Calculated properties

Calculations on Se substituting for S (Se_S) in zinc-blende ZnS (F-43m) (1 in 16) with r²SCAN yield a computed widest gap near the Fermi level of 2.651 eV and a computed gap between filled and empty levels of 2.651 eV. As measured, undoped ZnS (zincblende, F-43m) has a band gap of 3.66 eV (300 K).
Calculations on the (010) surface of TiMoP2 (Imm2) (4.9 Å film) with LDA (remark: doubtful: the average over energy may be far from the value at the Fermi level itself, and can even change the other way) yield a density of states within about 0.2 eV of the Fermi level of 0.796 states/eV per atom.